{"compound": "amorphous InGaZnO4 of low density (4.75 g/cm³)", "system": "O atom (bonded to 2 In and 1 Zn; 3.94 Å from the defect) at interstitial H (charge -1; as H on metal; nearest metals Ga at 1.7 Å, Zn at 1.7 Å, Zn at 3.4 Å, In at 3.6 Å and Zn at 3.6 Å)", "method": "HSE06 on r2SCAN geometries", "remark": "such values missed their lab check; a learned potential made the glass; usually not the lowest form at this charge", "quadrupole coupling C_Q of ¹⁷O [MHz]": 4.98}